Crystal, Symmetry, Case, Functional, Result
monoclinic GdBi22Cu8ScO48, C2, -, r2SCAN+U, average volume per atom 14.9 Å³/atom
(010) monoclinic Li2H4TeO6 surface, C2/m, -, r2SCAN+rVV10, surface energy 0.45 J m⁻²
monoclinic AgHg2InS4, Cm, -, r2SCAN+rVV10, average volume per atom 24.9 Å³/atom
cubic LiZr2Zn3, P4332, -, r²SCAN, D_calc 6.37 g/cm^3; energy relative to competing phases 40 meV/atom; cohesive energy E_c 3.15 eV per atom; electronic DOS g(E_F) 0.36 per eV per atom
Y4PoTe5, F222, -, "the study of doping limits (r2SCAN+rVV10, against HSE06's band edges)", p-type Fermi-level pinning energy above the valence-band maximum 0.29 eV; E_CBM − E_pin for n-type doping -0.91 eV
tetragonal Sc6Ni2Pd5Al16, I4/mmm, -, r²SCAN, B_0 123 GPa
L10 MnPt, -, -, r²SCAN, B_0 182 GPa
tetragonal La3RuSbSiO2Br, P4/nmm, -, r2SCAN+rVV10, average volume per atom 21.5 Å³/atom
orthorhombic SnSe2, Pna21, -, r²SCAN, magnetic moment 0.00 μ_B/atom
tetragonal Cs2HfI4Br2, P42/mnm, -, r2SCAN+rVV10, magnetic moment 0.00 μ_B/atom
monoclinic LaSb3S6, P21/c, -, HSEsol, magnetic moment 0.00 μ_B/atom
alpha-quartz GeO2, -, "ion: H, by: interstitial, directions: 1", "HSE06 (on a learned potential's structures, which DFT didn't relax again where its forces were small, with any size correction from that potential's own relaxations, and in HSE06's lattice)", HSE06 migration barrier of interstitial H along the lowest-energy path 0.35 eV
Zr16Co2As17, P-3m1, -, r²SCAN, average volume per atom 20.1 Å³/atom
rhombohedral ScWN3, R3c, -, HSE06 with spin-orbit coupling, offset of the lowest direct bandgap above the fundamental bandgap (HSE06 hybrid functional with spin–orbit interaction) 0.03 eV; E_g(HSE06) − E_g(HSE06+SOC) 0.11 eV
trigonal B2TeF6, P31, -, r2SCAN+rVV10, D_calc 2.89 g/cm^3; cohesive energy E_c 4.92 eV per atom
tetragonal KGaTe2, I4/mcm, -, HSE06, calculated electronic band gap 1.47 eV